crystal	symmetry	system	functional	remark	mean electron mass [electron masses]
C5H5NO	P41212	at 4 GPa	r²SCAN+D3(BJ)	doubtful	2.27
trigonal KTlZn2As2	P-3m1, No. 164	-	r²SCAN-L	-	0.07
orthorhombic Bi2TeO6	Aea2, No. 41	biaxially strained by -1.5% in the (001) plane	r²SCAN	-	0.49
RbSc2TlSe4	P-6m2	-	WC	-	0.79
rhombohedral CTl4Cl6O	R3m, No. 160	-	LDA	doubtful	0.88
monoclinic Mg2TeO5	C2/c, No. 15	-	r²SCAN	-	0.46
C10H4N4S4	P21/c	-	r²SCAN+D3(BJ)	-	3.11
monoclinic C2H2Cl4	P21/c, No. 14	-	TASK	doubtful	4.77
ZrO2	Pca21	+3% biaxial strain in the (010) plane, other dimensions held	GGA-PBEsol	doubtful	1.37
tetragonal Ca4Zr3O10	I4/mmm, No. 139	-	mBEEF	-	0.58
rhombohedral MgAlInHfO6	R3, No. 146	-	r²SCAN+rVV10	-	0.41
orthorhombic BaCaCdP2	Cmc21, No. 36	-	PBEsol+D3	-	0.34
triclinic C6H14Fe2N4O4Te2	P-1, No. 2	-	r²SCAN+rVV10	doubtful	6.96
CaIn2BaCl6	R3	on the lattice of CaIn2PbCl6	GGA-PBEsol	-	1.02
tetragonal carbon disulfide	P42/mnm, No. 136	biaxially strained by +1.5% in the (001) plane	rVV10	doubtful	1.04
CaZrN2O8	P-3	-	HSE12	doubtful	4.11
CsCdCoH6	P312	at 3 GPa	GGA-PBEsol	-	0.90
tetragonal LiCuSO4	I-4, No. 82	-	vdW-DF	-	0.57
monoclinic AgAuGeO2	C2/c, No. 15	keeping the AgAuSnO2 lattice	r²SCAN	doubtful	1.46
triclinic Li2BeSiTe4	P1, No. 1	-	HSE	-	0.51
triclinic C12H4P2Se2	P-1, No. 2	-	rVV10	doubtful	1.46
InAlAs2	P3m1	-	GGA-PBEsol	-	0.05
Ag2MgSnS4	I-42m	-	MS-PBEl	-	0.19
triclinic C4H5N3S	P-1, No. 2	-	LDA	-	1.83
trigonal Cd2ZnS2Se	P3m1, No. 156	under an applied pressure of 6 GPa	r²SCAN	-	0.15
orthorhombic Cs2PbTe2	Ibam, No. 72	+2.4% biaxial strain in (001), no Poisson relaxation	r²SCAN	doubtful	1.35
orthorhombic InGaSSe	Pmn21, No. 31	biaxially strained by -1% in the (001) plane	r²SCAN	-	0.37
monoclinic CsTaI6	C2/m, No. 12	-	GGA-PBEsol	-	0.89
rhombohedral Mg2YSbO6	R3, No. 146	-	HSE	-	0.43
tetragonal zirconium titanate	I41md, No. 109	under an applied pressure of 12 GPa	LDA+U	-	0.99
trigonal Cd2ZnSe2Te	P3m1, No. 156	-	WC	-	0.06
rhombohedral In4Al3P4As3	R3m, No. 160	-	GGA-PBEsol	-	0.08